[PBEsol on r²SCAN geometries] germanium (space group Fd3̄m, cubic), O substituting for Ge at the (111) coherent twin boundary, charge 0 (remark: not checked against measurements): E_seg at the site nearest the fault plane, negative for binding = -0.063 eV, minimum segregation energy among sites near the fault, negative if attractive = -0.086 eV
[RPBE on rescaled rev-vdW-DF2 geometries] Mg on one top-plane N site of the N-terminated ε-TaN(101̄1) surface, Mg relaxes off the site (remark: the same calculation in rev-vdW-DF2 missed its lab check on pure metals; reference state: metastable, as a structure with a displaced host atom lies over 1 eV lower): solute segregation energy (zero at the corresponding site 4.8 Å deep, negative where this site is more stable) = -7.67 eV
[rev-vdW-DF2] substitutional Sb on the Ti site 1.0 Å below the Si-terminated C49-TiSi₂(021) surface, axes a < c < b, Sb relaxes off the site (remark: this method missed its lab check on pure metals; the real surface would probably be partly covered by its own adatoms; metastable, as the impurity lies lower away from the site; reference state: metastable, as a structure with a displaced host atom lies over 1 eV lower): solute segregation energy (zero at the corresponding site 4.5 Å deep, negative where this site is more stable) = -3.22 eV
[rev-vdW-DF2] Pd in place of one Si atom 0.4 Å below the Sc-terminated ScSi(010) surface, axes c < a < b (remark: this method missed its lab check on pure metals; reference state: run without spin, though it may be magnetic): solute segregation energy (zero at the corresponding site 5.4 Å deep, negative where this site is more stable) = -0.22 eV
[r²SCAN+rVV10 on rescaled rev-vdW-DF2 geometries] Si-terminated IrSi(011) slab with one Ir atom substituted for Si in its uppermost atomic plane, axes b < a < c (remark: the same calculation in rev-vdW-DF2 missed its lab check on pure metals; reference state: a whole plane shifted sideways, so it may depend on the slab's size): solute segregation energy (zero at the corresponding site 4.5 Å deep, negative where this site is more stable) = -0.60 eV
[RPBE on r²SCAN geometries] Ti (space group P63/mmc), As on Ti's site at the I2 stacking fault on (0001) (remark: not checked against measurements; the reference site may not be converged): E_seg at the site nearest the fault plane, negative for binding = -0.360 eV
[r2SCAN] zirconium(III) nitride (space group Fm3̄m, cubic), Cr_Zr at the (111) CTB with a cation twin plane (remark: not checked against measurements): E_seg at the site nearest the fault plane, negative for binding = 0.498 eV, minimum segregation energy among sites near the fault, negative if attractive = -0.070 eV, change in fault energy per 1% of sites, estimated for a dilute random solid solution = 2.6 mJ/m²
[r²SCAN+rVV10 on rescaled rev-vdW-DF2 geometries] Si-terminated ZrSi₂(021) with one Zr atom 1.1 Å below the surface replaced by As, axes c < a < b, As relaxes off the site (remark: the same calculation in rev-vdW-DF2 missed its lab check on pure metals; metastable, as a structure with a displaced host atom lies lower; reference state: metastable, as a structure with a displaced host atom lies lower): solute segregation energy (zero at the corresponding site 4.6 Å deep, negative where this site is more stable) = -0.86 eV
[HSE06 on r²SCAN geometries] elemental silicon (space group Fd3̄m, cubic), O substituting for Si at the (111) coherent twin boundary, charge 0 (remark: not checked against measurements): E_seg at the site nearest the fault plane, negative for binding = 0.001 eV, minimum segregation energy among sites near the fault, negative if attractive = -0.031 eV